{"formula": "(Be, Si) co-doped layered hexagonal GaN with 4.17% Be and 4.17% Si on the cation sites, layers held flat", "case": "stress-free, one quasi-random Ga44Be2Si2N48 cell", "xc": "r2SCAN+rVV10", "effective coordination number around N": 3.4, "mean bond length of nitrogen atoms [Å]": 1.906}